Within LAK on r2SCAN geometries, an In atom (bonded to 6 O at 2.08 to 2.36 Å) in amorphous InGaZnO4 generated with a cooling rate of 3 K/ps (non-defective cell, melt-quench realization 1) (remark: such values missed their lab check, which had only other elements; a learned potential made the glass; the sign means little, as η is near 1) is found to have a quadrupole coupling C_Q of ¹¹⁵In of 238 MHz.